{"compound": "ScV0.75P0.25O4", "space_group": "I41/amd", "system": "random alloy", "method": "r2SCAN", "formation energy per atom [eV per atom]": -3.1}
{"compound": "Ca0.75Tm0.25Ni2Ge2", "space_group": "I4/mmm", "system": "random alloy", "method": "r2SCAN", "formation energy per atom [eV per atom]": -0.6}